Calculated properties

a-InGaZnO₄ with 6.9 surface OH sites per nm², band of the Zn-O stretch of O bonded to Ga and Zn (mixed with the Ga-O stretch of O bonded to Ga and Zn; one mode per cell) at the reacting site after the step O-H* + O-ZnEt* → (O)2Zn* + C2H6 (earlier: ZnEt2 binds at O-H and loses Et as C2H6), 1.2 nm² cell; GGA-PBEsol (remark: not checked against measurements; one small patch, and a learned potential made the glass; the product may have lower forms; rough, from few k-points); sum of the two in-plane components of the infrared intensity per cell: 9.0 km/mol
Si(001)-(2×1) slab with the remaining surface sites passivated by hydrogen, band of the antisymmetric Si-H stretch of SiH3 bonded to Si (mixed with the antisymmetric Si-H stretch of SiH3 bonded to C; one mode per cell) at the reacting site after the step Si2H6(g) → SiH3* + SiH3* (at the two atoms of one dimer (bare Si and bare C)), 2.4 nm² cell; rev-vdW-DF2 (remark: not checked against measurements; the product may have lower forms); IR intensity per cell with the field normal to the surface: 1.2 km/mol
hydroxyl-terminated α-Al₂O₃(0001) (15.3 μ-OH/nm²), band of the symmetric Si-Cl stretch of Cl bonded to Si (mixed with the motion of the slab's own bonds; skeletal bend at Al bonded to six O; one mode per cell) at the reacting site after the step O-H* + Si(nPr)Cl3 → O-Si(nPr)Cl2* + HCl, 1.4 nm² cell; rev-vdW-DF2 (remark: not checked against measurements; the product may have lower forms; less sure, as it couples to atoms that were held); IR intensity per cell with the field normal to the surface: 5.0 km/mol
low-cristobalite SiO₂(101) (single-silanol coverage: 4.9 nm⁻²), band of the rock of CH3 bonded to Al (mixed with the motion of the slab's own bonds; the higher in wavenumber of 2 such; 2 modes per cell) at the reacting site after the step Hf-O-H* + AlMe3 → Hf-O-AlMe2* + CH4 (earlier: HfCl4 binds at O-H and loses Cl as HCl, then H2O replaces the grafted group's Cl with OH, releasing HCl (three times)), 1.6 nm² cell; rev-vdW-DF2 (remark: not checked against measurements; the product may have lower forms; less sure, as it couples to atoms that were held); IR intensity per cell with the field normal to the surface: 47 km/mol
β-Si₃N₄(0001) covered with NH₂ (6.0 nm⁻²) and NH (6.0 nm⁻²), band of the antisymmetric N-H stretch of hydrogen-bonded NH2 bonded to Ru and Si (one mode per cell) at the reacting site after the step Ru(chd)(CO)3 → Ru(chd)(CO)2* + CO (chd = 1,3-cyclohexadiene), 1.5 nm² cell; GGA-PBEsol (remark: not checked against measurements; the product may have lower forms); IR intensity per cell with the field normal to the surface: 0.0 km/mol
clean Mo(110) surface, band of the symmetric Mo-Si stretch of SiH bonded to four Mo (one mode per cell) at the reacting site after the step SiH2Cl* → SiH2* + Cl* (earlier: SiH2Cl2 dissociates at its bond to Cl), 1.1 nm² cell; r2SCAN+rVV10 (remark: not checked against measurements; the product may have lower forms); IR intensity per cell with the field normal to the surface: 1.1 km/mol
hydroxylated h-La₂O₃(0001) slab carrying 10.0 OH groups per nm², band of the O-H stretch of OH bonded to three La (one mode per cell) at the reacting site after the step O-H* + O-HfCl3* → (O)2HfCl2* + HCl (earlier: HfCl4 binds at O-H and loses Cl as HCl), 1.2 nm² cell; GGA-PBEsol (remark: not checked against measurements; one of several forms of this termination; the product may have lower forms); IR intensity per cell with the field normal to the surface: 15 km/mol
amorphous HfO2 with 6.7 OH per nm², band of the symmetric Hf-O stretch of OH bonded to two Hf (mixed with the Hf-O stretch of OH bonded to Hf; one mode per cell), 1.2 nm² cell; r2SCAN+rVV10 (remark: not checked against measurements; one small patch, and a learned potential made the glass; less sure, as it couples to atoms that were held); IR intensity per cell with the field normal to the surface: 28 km/mol
Ir(111), with a quarter layer of O in fcc hollows (2×2), band of the bend of CH bonded to two C and Ru (mixed with the skeletal bend at CH bonded to two C and Ru; the 6th highest in wavenumber of 6 such; 5 modes per cell) at the reacting site after the step RuCp2 → Ru(C5H5)* + C5H5*, 1.0 nm² cell; GGA-PBEsol (remark: not checked against measurements; the product may have lower forms); IR intensity per cell with the field normal to the surface: 23 km/mol
zinc-blende ZnS(110), with one H2S for each top Zn, a third of them split into SH and H, band of the S-H stretch of hydrogen-bonded SH2 bonded to Zn (the lower in wavenumber of 2 such; one mode per cell), 1.2 nm² cell; r2SCAN+rVV10 (remark: not checked against measurements); IR intensity per cell with the field normal to the surface: 0.1 km/mol
Ge(100)-(2×1), with one SH and one H on each dimer, and every SH on the same side of the row, band of the rock of CH3 bonded to N (the 2nd highest in wavenumber of 3 such; 3 modes per cell) at the reacting site after the step S-H* + Hf(NMe2)4 → S-Hf(NMe2)3* + HNMe2, 1.3 nm² cell; r2SCAN+rVV10 (remark: not checked against measurements; the product may have lower forms); IR intensity per cell with the field normal to the surface: 5.3 km/mol
4H-SiC(0001) with 1 ML of OH atop the surface Si atoms, band of the symmetric N-C stretch of CH3 bonded to N (3 modes per cell) at the reacting site after the step O-H* + Hf(NMe2)4 → O-Hf(NMe2)3* + HNMe2, 1.0 nm² cell; r2SCAN+rVV10 (remark: not checked against measurements; an idealized termination; the product may have lower forms); IR intensity per cell with the field normal to the surface: 120 km/mol
TiN(111) capped by a complete O layer occupying the sites the next N layer would take, one O in three bearing H, band of the antisymmetric Ti-O stretch of O bonded to three Ti (16 modes per cell), 0.9 nm² cell; r2SCAN+rVV10 (remark: not checked against measurements; an idealized termination); IR intensity per cell with the field normal to the surface: 0.0 km/mol